DFT results

- Co1 Fe5 Mn2 (P3m1, no. 156), Zn incorporated on the Mn sublattice (Zn_Mn) (next to 6 Fe and 6 Mn), 25% Zn doping: DFT (r2SCAN) lattice constant a 2.601 Å, c lattice constant 17.15 Å, relative change in volume per atom 25.76 %
- Sn1 Ta3 (P4/mmm, no. 123), neutral Sn antisite on the Ta site (Sn_Ta) (site 2 of 2), Ta-rich limit, 32-atom supercell: hybrid DFT (HSE06) (remark: doubtful: it includes the strain energy of another functional's geometry) formation energy 1.09 eV
- F6 Ga1 Ni1 (R-3, no. 148), Zn incorporated on the Ga sublattice (Zn_Ga), 1 out of 4: DFT-LDA (remark: doubtful: it includes the strain energy of another functional's geometry) substitution energy E_sub 2.21 eV
- Ir3Zn7 (C2/m), (100) surface, 13.3 Å film: hybrid DFT (HSE06) electron work function 4.73 eV
- Ge3 Sb1 Te5 Tl1 (Cm, no. 8), Se incorporated on the Te sublattice (Se_Te) (site 3 of 5), 1 out of 15: hybrid DFT (HSE06) (remark: doubtful: it includes the strain energy of another functional's geometry) substitution energy E_sub -0.09 eV
- Au1 Cu1 Sn2 U2 (P-6m2, no. 187), Ga incorporated on the Sn sublattice (Ga_Sn) (next to 2 Au, 3 Cu and 6 U), 8.33% Ga doping: DFT (PBEsol) DOS near EF (about ±0.4 eV) 1.470 states/eV per atom, spin polarization ratio near the Fermi energy 37.91 %, net magnetic moment of the simulation cell (spin only) 30.74 Bohr magnetons, maximum spin magnetic moment on a single atom 1.889 Bohr magnetons
- Co4 Mn1 Ni4 (100) surface (I4/mmm, no. 139), film 7.4 angstroms in thickness: DFT (PBEsol) magnetization M 1.40 μB/atom
- VIr2Zn (P4/mmm), (110) surface, 3.9 Å film: hybrid DFT (HSE06) DOS near EF (about ±0.2 eV) 0.581 states/eV per atom
- Mo2 Nb1 S10 W2 (Cm, no. 8), nanosheet, 1L nanosheet: DFT (r2SCAN) DOS near EF (about ±0.2 eV) 0.245 states/eV per atom
- Ga2AlN3 (Cc), neutral N vacancy (site 1 of 3), 36-atom cell, from the pure elements: PET-OMat-S (machine-learned potential) formation energy 3.70 eV
- Hf2 Mg1 Zr1 (110) surface (P4mm, no. 99), film 6.6 angstroms in thickness: SCAN+rVV10 DOS near EF (about ±0.2 eV) 1.250 states/eV per atom
- Ag3 Al4 Mg1 Sr2 (P-4m2, no. 115), neutral Ag self-interstitial (Ag_i), 30-atom cell, μi = μi(pure element): DFT (r2SCAN) (remark: doubtful: it includes the strain energy of another functional's geometry) formation energy 1.22 eV
- MgLa2Ge2 (P4/mbm), neutral Ge vacancy, 30-atom cell: DFT (r2SCAN) DOS near EF (about ±0.4 eV) 0.412 states/eV per atom
- Cs2 Pb2 Se4 Sr1 (010) surface (C2/m, no. 12), film 8.6 angstroms in thickness: hybrid DFT (HSE06) specific surface energy 0.31 J/m^2
- Sn7GeSi6C2 (Pm): DFT (r2SCAN) crystallographic density Dx 4.811 g/cm³, mean nearest-neighbour distance 2.337 Å, lattice constant a 7.023 Å, b-axis length 4.043 Å, c lattice constant 13.52 Å, ∠(a, c) of the conventional cell 99.91 degrees
- Pb8S3SeTe4 (R-3m), neutral Te vacancy (site 2 of 2), 32-atom cell: SCAN net magnetic moment of the simulation cell (spin only) 0.000 Bohr magnetons, maximum spin magnetic moment on a single atom 0.000 Bohr magnetons